DFT results

rev-vdW-DF2//r²SCAN+rVV10 predicts that the reaction Ru(acac)2(CO)2 → C12H13O6Ru* + H* (by C-H scission; Ru(acac)2(CO)2 = bis(acetylacetonato)dicarbonylruthenium) on clean Cu(111) (1.48 nm² cell) (remark: not checked against measurements) has a reaction energy (from the separated reactants to the adsorbed products, with the surface annealed) of -0.30 eV.

rev-vdW-DF2//r²SCAN+rVV10 gives the reaction C5H13O2Si* + H2 → C5H14O2Si + H* at a full inhibitor layer of trimethoxy(propyl)silane (bound by Si(nPr)(OMe)3 → SiC5H13O2* + CH3O*; 1.3 per nm²) on bare C54-TiSi2(001) (1.57 nm² cell) (remark: r2SCAN+rVV10 missed its lab check on layers' densities and losses; the slab has a lower form) a reaction energy (from the separated reactants to the adsorbed products) of 0.33 eV, a reaction energy (from the separated reactants to the separated products) of 1.86 eV and a desorption energy of the gaseous product of 1.54 eV.

r²SCAN+rVV10 gives the reaction RuCp2 → Ru(C5H5)* + C5H5* (RuCp2 = bis(cyclopentadienyl)ruthenium) on a-InGaZnO$_4$ with a surface OH coverage of 6.9 per nm² (1.16 nm² cell) (remark: not checked against measurements; one patch of a glass that a learned potential made; other bonds change too; the slab has a lower form) a reaction energy (from the separated reactants to the adsorbed products) of 1.04 eV.

rev-vdW-DF2//r²SCAN+rVV10 predicts that the reaction InCp → In* + C5H5* (InCp = (cyclopentadienyl)indium) on a-HfO$_2$ with a surface OH coverage of 6.7 per nm² (1.19 nm² cell) (remark: not checked against measurements; one patch of a glass that a learned potential made) has a reaction energy (from the separated reactants to the adsorbed products) of -0.14 eV.

r²SCAN+rVV10 predicts that the reaction C6H15Si* + H2O → C6H16OSi + H* at a full inhibitor layer of butyl(dimethylamino)dimethylsilane (bound by SiMe2(nBu)(NMe2) + H* → SiC6H15* + C2H7N; 2.1 per nm²) on a-SiO$_2$ with a surface OH coverage of 4.1 per nm² (1.45 nm² cell) (remark: this method missed its lab check on layers' densities and losses; one patch of a glass that a learned potential made; the slab has a lower form) has a reaction energy (from the separated reactants to the adsorbed products) of -0.25 eV, a reaction energy (from the separated reactants to the separated products) of 0.84 eV and a desorption energy of the gaseous product of 1.09 eV.

RPBE//r²SCAN+rVV10 gives the reaction hexyne → C6H9* + H* (by C-H scission, on the surface's metal atoms; hexyne = 3-hexyne) on bare cubic-phase TaN(100) with a distortion (1.54 nm² cell) (remark: not checked against measurements; a structure isn't fully relaxed; its electronic state is in doubt; the ideal slab's distortion is peculiar to this cell) a reaction energy (from the separated reactants to the adsorbed products) of -1.04 eV.

optB88-vdW//r²SCAN+rVV10 predicts that the reaction MoCl5 → MoCl4* + Cl* at a full inhibitor layer of phenylphosphonic acid (bound by PhPO3H2 → PC6H6O3* + ½ H2; 4.5 per nm²) on bare TiN(100) slab (1.78 nm² cell) (remark: not checked against measurements; a product has no bond to the surface, and might desorb) has a reaction energy (from the separated reactants to the adsorbed products) of -1.59 eV.

HSE06-D3(BJ)//r²SCAN+rVV10 predicts that the reaction CCTBA → Co2(CO)5(C6H10)* + CO (CCTBA = dicobalt hexacarbonyl tert-butylacetylene) on amorphous Si3N4 with 4.3 NH2 and 4.3 NH per nm² (1.16 nm² cell) (remark: not checked against measurements; its edge-sharing tetrahedra may be unusually reactive; one patch of a glass that a learned potential made; the reference surface relaxed to a lower form; the slab has a lower form) has a reaction energy (from the separated reactants to the adsorbed products) of -0.33 eV, a reaction energy (from the separated reactants to the separated products) of -0.06 eV and a desorption energy of the gaseous product of 0.27 eV.